Computed values

2D heterostructure Bi₂Se₃/MoSi₂N₄ / HSE06 with a spin-orbit shift / calculated band gap of MoSi₂N₄ 2.396 eV / calculated band gap of Bi₂Se₃ 0.792 eV
2D heterostructure MoₓW₁₋ₓTe₂ (x = 0.5)/BiOI / HSE06 with a spin-orbit shift (remark: unreliable, as it has next to no gap) / calculated band gap of BiOI 1.938 eV / calculated band gap of Mo₀.₅W₀.₅Te₂ 1.286 eV
2D heterostructure Bi₂Te₂S/MoSi₂N₄ / HSE06 with a spin-orbit shift / calculated band gap of MoSi₂N₄ 2.396 eV / calculated band gap of Bi₂Te₂S 0.576 eV
2D heterostructure SnSe₂/Bi₂Te₂S / HSE06 with a spin-orbit shift / calculated band gap of Bi₂Te₂S 0.576 eV / calculated band gap of SnSe₂ 1.452 eV
2D heterostructure GeH/BiTeBr / HSE06 with a spin-orbit shift (remark: unreliable, as it has next to no gap) / calculated band gap of BiTeBr 1.226 eV / calculated band gap of GeH 1.952 eV
2D heterostructure PbI₂/GaSe / HSE06 with a spin-orbit shift / calculated band gap of GaSe 2.983 eV / calculated band gap of PbI₂ 2.450 eV
2D heterostructure BiITe/WS₂ / HSE06 with a spin-orbit shift / calculated band gap of WS₂ 2.044 eV / calculated band gap of BiITe 0.974 eV
PbI2 on MoSe2 / HSE06 with a spin-orbit shift / calculated band gap of MoSe₂ 1.795 eV / calculated band gap of PbI₂ 2.450 eV
2D heterostructure Bi₂Se₃/SnSe₂ / HSE06 with a spin-orbit shift / calculated band gap of SnSe₂ 1.452 eV / calculated band gap of Bi₂Se₃ 0.792 eV
PbI2 on PtSeTe / HSE06 with a spin-orbit shift / calculated band gap of PtSeTe 1.131 eV / calculated band gap of PbI₂ 2.450 eV
2D heterostructure Bi₂Te₃/SnS₂ / HSE06 with a spin-orbit shift / calculated band gap of SnS₂ 2.457 eV / calculated band gap of Bi₂Te₃ 0.439 eV
SiH on Bi2Se3 / HSE06 with a spin-orbit shift (remark: unreliable, as it has next to no gap) / calculated band gap of Bi₂Se₃ 0.792 eV / calculated band gap of SiH 2.907 eV
2D heterostructure BiITe/MoSe₂ / HSE06 with a spin-orbit shift / calculated band gap of MoSe₂ 1.795 eV / calculated band gap of BiITe 0.974 eV
2D heterostructure PbI₂/In2Se3-down / HSE06 with a spin-orbit shift / calculated band gap of In₂Se₃-down 1.504 eV / calculated band gap of PbI₂ 2.450 eV
PtSTe on PbI2 / HSE06 with a spin-orbit shift / calculated band gap of PbI₂ 2.450 eV / calculated band gap of PtSTe 1.230 eV
2D heterostructure Bi₂Te₃/PbI₂ / HSE06 with a spin-orbit shift / calculated band gap of PbI₂ 2.450 eV / calculated band gap of Bi₂Te₃ 0.439 eV
2D heterostructure PtSeS/PbFI / HSE06 with a spin-orbit shift / calculated band gap of PbFI 2.692 eV / calculated band gap of PtSeS 2.111 eV
2D heterostructure MoO₃/Bi₂Te₂Se / HSE06 with a spin-orbit shift (remark: unreliable, as it has next to no gap) / calculated band gap of Bi₂Te₂Se 0.506 eV / calculated band gap of MoO₃ 3.037 eV
SnSe2 on BiTeCl / HSE06 with a spin-orbit shift / calculated band gap of BiTeCl 1.337 eV / calculated band gap of SnSe₂ 1.452 eV
PbI2 on SbI3 / HSE06 with a spin-orbit shift / calculated band gap of SbI₃ 2.416 eV / calculated band gap of PbI₂ 2.450 eV
PbI2 on TiNBr / HSE06 with a spin-orbit shift / calculated band gap of TiNBr 1.597 eV / calculated band gap of PbI₂ 2.450 eV
2D heterostructure BiClTe/GaS / HSE06 with a spin-orbit shift / calculated band gap of GaS 3.297 eV / calculated band gap of BiClTe 1.337 eV
2D heterostructure CdI₂/PbI₂ / HSE06 with a spin-orbit shift / calculated band gap of PbI₂ 2.450 eV / calculated band gap of CdI₂ 3.116 eV
2D heterostructure Bi₂Te₂Se/antimonene / HSE06 with a spin-orbit shift (remark: unreliable, as it has next to no gap) / calculated band gap of antimonene 1.466 eV / calculated band gap of Bi₂Te₂Se 0.506 eV